Formula; System; Theory; Remark; Result
non-crystalline GeS2; reaction Ge-S + H2S → Ge-SH + H-S of one molecule with one Ge-S bond, breaking one 2.15 Å bond, chosen for its low saddle-point energy, between an attacked Ge with 3 S ligands and a leaving S linking 2 Ge at an angle of 105°; transition-state theory on r2SCAN+rVV10; "not checked against measurements; a learned potential made the glass; may be several orders of magnitude too high; the attacked bond doesn't fully break; no tunnelling or back reaction"; "log10 rate coefficient (s⁻¹, molecule already at the bond, 25 °C) 0.3; log₁₀ of the pseudo-first-order rate constant per bond in s⁻¹, in equilibrium with gas at 1 bar and 25 °C 0.3"
gaseous TaCl4(O2CH); name: tetrachloro(formato)tantalum; G0W0@ωB97X-D3(BJ)//ωB97X-D3(BJ); not checked against measurements; "electron binding energy of occupied level 1, numbered downward from the highest with degenerate levels taken together 11.4 eV; electron binding energy of occupied level 2, numbered downward from the highest with degenerate levels taken together 11.7 eV; electron binding energy of occupied level 3, numbered downward from the highest with degenerate levels taken together 11.8 eV; electron binding energy of occupied level 4, numbered downward from the highest with degenerate levels taken together 12.3 eV; electron binding energy of occupied level 5, numbered downward from the highest with degenerate levels taken together 12.5 eV; electron binding energy of occupied level 6, numbered downward from the highest with degenerate levels taken together 12.7 eV"
m-ZrO2; (Va_{O} + Nb_{Zr}) complex, charge +2, spin 1/2, on the O site with 3 Zr at a mean 2.09 Å, about C1 symmetry, nucleus: O with 1 Nb at 2.12 Å and 3 Zr at 2.16 to 2.30 Å, 2.12 Å from the atom with the most spin; DD-PBE0 on HSE06 geometries; -; "¹⁷O A_iso -10.1 MHz; anisotropic ¹⁷O hyperfine coupling constant b (A∥ = a + 2b) -4.24 MHz; quadrupolar coupling constant χ of oxygen-17 -0.59 MHz; spin-up minus spin-down electron count in the atom's Voronoi cell 0.028 electrons"
F at the Σ9 (221)[1-10] symmetric tilt grain boundary in fcc Ir; substituting for Ir, 1.13 solute atoms per nm²; PBEsol + Landauer transport; "the same calculation in r2SCAN missed its lab check on pure metals' clean boundaries; may not be converged"; "additional specific resistance due to the solute 0.023 fΩ m²; specific resistance 0.633 fΩ m²; mean electron reflectivity 55.6 %; Landauer G/A 0.8776 ×10¹⁵ S/m²"